First-principles data

* 4H-SiC [P6_3mc, hexagonal], Au incorporated on the Si sublattice, 4H polytype, charge +1, spin 1, on the hexagonal site of Si, about Cs symmetry, nucleus: C with 4 Si at 1.88 to 1.89 Å, 2.92 Å from the atom with the most spin: r2SCAN on HSE06 geometries (remark: the ground state is unsure; in a test radical the isotropic part was over 25% off the all-electron value) isotropic ¹³C hyperfine coupling constant 6.96 MHz, dipolar ¹³C hyperfine coupling constant T (A∥ = a_iso + 2T) 1.89 MHz